{"formula": "tetragonal P42/nmc HfO2 with Y and Nb substituting 6.25% and 6.25% of the cations, respectively", "case": "in-plane cell vectors of the polar phase's (001) plane scaled by -2% biaxial strain, own orientation of lowest energy, one special quasi-random Hf28Y2Nb2O64 cell", "xc": "DFT-LDA", "remark": "the same calculation in r2SCAN+rVV10 missed its lab check; the tetragonal cell is distorted, and is tetragonal only on average", "εr^S (static, mean)": 32.9, "total (electronic + ionic) out-of-plane dielectric constant at fixed strain, with the fourfold axis normal to the film": 19.1, "lowest principal static dielectric constant at constant strain": 19.1, "ε2^S (static, ε1^S ≤ ε2^S ≤ ε3^S, principal values)": 35.3, "largest principal static dielectric constant at fixed strain": 44.4}
{"formula": "Pca2_1 HfO2:Ta with 12.5% Ta and 3.12% charge-compensating vacancies, both on the cation sublattice", "case": "zero external stress, random alloy modelled by one Hf27Ta4O64 SQS", "xc": "DFT-LDA", "εr^S (static, mean)": 22.6, "long-axis (a) static dielectric constant, strain-clamped": 20.1, "ε22^S (static)": 25.2, "εc at fixed strain (static, polar axis)": 22.6}
{"formula": "t-phase ZrO2 (P42/nmc) with 3.12% Ca (cation-site basis) and 1.56% compensating O vacancies (O-site basis)", "case": "zero external stress, random alloy modelled by one Zr31CaO63 SQS", "xc": "r²SCAN+rVV10", "remark": "this method missed its lab check", "εr^S (static, mean)": 45.6, "lowest principal static dielectric constant at constant strain": 19.8, "ε2^S (static, ε1^S ≤ ε2^S ≤ ε3^S, principal values)": 56.1, "largest principal static dielectric constant at fixed strain": 60.8}
{"formula": "polar orthorhombic (Pca21) Hf0.5Zr0.5O2 with Sc on 6.25% of the cation sites and compensating vacancies on 1.56% of the O sites", "case": "(111) film at +3% biaxial strain, one quasi-random Hf15Zr15Sc2O63 cell", "xc": "r2SCAN meta-GGA", "remark": "not checked against measurements", "εr^S (static, mean)": 31.5, "κ along the surface normal of the film (static, fixed strain)": 30.0, "direction-averaged optical permittivity": 4.79, "long-axis (a) static dielectric constant, strain-clamped": 21.5, "ε22^S (static)": 32.4, "εc at fixed strain (static, polar axis)": 40.6}
{"formula": "monoclinic (P21/c) Hf0.5Zr0.5O2 with La on 6.25% of the cation sites and compensating vacancies on 1.56% of the O sites", "case": "clamped to the polar phase's (111) plane at +1% biaxial strain, in its own lowest orientation, one quasi-random Hf15Zr15La2O63 cell", "xc": "r²SCAN+rVV10", "remark": "not checked against measurements", "εr^S (static, mean)": 20.5, "static εzz at fixed strain, z along the film normal, the long axis at about 55° and the twofold axis at about 55° to z, and z within the obtuse angle": 21.6, "direction-averaged optical permittivity": 4.87, "lowest principal static dielectric constant at constant strain": 18.2, "ε2^S (static, ε1^S ≤ ε2^S ≤ ε3^S, principal values)": 20.9, "largest principal static dielectric constant at fixed strain": 22.4}
{"formula": "anatase TiO2 with 5 Sn for Ti in 8 formula units", "case": "one quasi-random cell, stress-free, space group P2, the ideal anatase cell's axes a ≤ b, single domain at 0 K and fixed strain", "xc": "r²SCAN+rVV10 with PBEsol's Born charges and ε∞", "remark": "this method missed its lab check", "mean static dielectric constant ε0": 14.9, "static dielectric constant along a": 15.9, "static dielectric constant along b": 15.9, "static permittivity εc": 13.0}
{"formula": "monoclinic P21/c Hf0.5Zr0.5O2 co-doped with La (6.25%) and Ta (6.25%) on the cation sublattice", "case": "in-plane cell vectors of the polar phase's (001) plane scaled by 0% biaxial strain, own orientation of lowest energy, one special quasi-random Hf14Zr14La2Ta2O64 cell", "xc": "r2SCAN meta-GGA", "remark": "not checked against measurements", "εr^S (static, mean)": 20.6, "out-of-plane static permittivity at fixed strain, long axis along the film normal and twofold axis in plane": 17.0, "direction-averaged optical permittivity": 4.77, "lowest principal static dielectric constant at constant strain": 16.7, "ε2^S (static, ε1^S ≤ ε2^S ≤ ε3^S, principal values)": 22.3, "largest principal static dielectric constant at fixed strain": 22.9}
{"formula": "polar orthorhombic (Pca21) HfO2 with Sc on 6.25% of the cation sites and W on 3.12% of the cation sites", "case": "stress-free, one quasi-random Hf29Sc2WO64 cell", "xc": "HSE06 hybrid DFT", "εr^S (static, mean)": 21.7, "long-axis (a) static dielectric constant, strain-clamped": 18.8, "ε22^S (static)": 23.6, "εc at fixed strain (static, polar axis)": 22.7}